First-principles data

According to DFT-LDA, RhCu3 (Cmmm) (remark: doubtful: it includes the strain energy of another functional's geometry) has a formation energy of 0.1 eV per atom. At the PBE+D3(BJ) level, a two-dimensional (2D) nanosheet of ordered CdI1.5Cl0.5 (R-3m, no. 166) (1-layer slab) shows a formation energy of -0.9 eV per atom. At the MACE-MPA-0 (machine-learned potential) level, Al2PAs (R3m) shows a formation energy of -0.6 eV per atom. According to GGA-PBE, ordered AlP0.5As0.25Sb0.25 (Pmm2, no. 25) has a formation energy of -0.4 eV per atom.